orthorhombic V₂PBr [#38] (at 10 GPa) was studied in DFT (PBE), where its b-axis lattice constant equals 3.192 angstrom and its mass density equals 6.101 g/cm^3.
Within rev-vdW-DF2, AuTlH4 [Cmmm] (remark: doubtful) is found to have a b-axis lattice constant of 7.196 angstrom.
A free-standing 2D crystal of molybdenum trisulfide (+0.75% uniaxial strain along a shortest lattice vector) was studied in DFT (PBE) (remark: doubtful: the cell may not be fully relaxed), where its b-axis lattice constant equals 6.717 angstrom, its out-of-plane distance between the outermost atoms equals 6.993 angstrom and its in-plane transverse strain equals 0.646 %.
V3Ga [Cmmm] was studied in DFT (PBE) (remark: doubtful), where its b-axis lattice constant equals 4.163 angstrom.